r2SCAN with semicore states run on non-crystalline In-Zn oxide of metal composition In:Zn = 2:1, O atom (bonded to 2 In and 1 Zn at 1.91 to 2.26 Å), defect-free, melt-quenched sample 4 (remark: such values missed their lab check; a learned potential made the glass) finished: quadrupole coupling C_Q of ¹⁷O = 3.57 MHz